Calculated properties

Within a learned potential, which relaxed it where DFT didn't, ScBe [Pm3̄m] is found to have a volume, as a learned potential alone relaxes it of 15.81 Å³ per atom, a formation energy, as a learned potential alone relaxes it of -0.069 eV per atom and an energy above rivals, as a learned potential alone relaxes it of 46 meV per atom.
BaPbBiTaO6 [R3] was studied in DFT-r2SCAN, where its density equals 8.78 g/cm³, its energy above competing phases equals 52 meV/atom and its cohesive energy equals 5.53 eV/atom.
magnesium indium selenide [R3̄m] was studied in r²SCAN+rVV10, where its lowest optical vibration at Γ equals 27 cm⁻¹ and its highest vibration at Γ, with the longitudinal shift equals 291 cm⁻¹.
Within DD-RSH-CAM with spin-orbit coupling, zinc-blende ZnSe is found to have a calculated band gap of 2.97 eV. As measured, it has a band gap of 2.7 eV (p-type).
Zr5Bi3As [P63/mcm] was studied in a learned potential, quasi-harmonic to first order, on a structure that the potential relaxed and DFT didn't, where its thermal expansion along c at 300 K by a learned potential equals 15.5 10⁻⁶/K.
Within Boltzmann equation in PET-MAD, on a structure that the potential relaxed and DFT didn't, LiSrSb [Pnma] (temperature: 300) is found to have a share of the lattice thermal conductivity that is tunnelling between modes at 300 K by the Boltzmann equation in a learned potential of 3 %, a share of the heat-carrying phonons' scattering that is by four-phonon collisions at 300 K by the Boltzmann equation in a learned potential of 19 % and a free path beyond which half of the heat is carried at 300 K by the Boltzmann equation in a learned potential of 25.4 nm.
Hg₃PoF₆ [R3̄] was studied in optB86b-vdW, where its calculated least direct gap equals 2.06 eV.
Within DFT-HSE06, scandium aluminate [R3c] is found to have a calculated least direct gap of 6.82 eV.